We ran r2SCAN+rVV10 on Cd4SSe2Te (I-42m) (temperature: 300 K) and found that its frequency below which heat is carried in 100 nm grains (50%) is 32 cm-1 and its frequency below which heat is carried in 100 nm grains (90%) is 91 cm-1.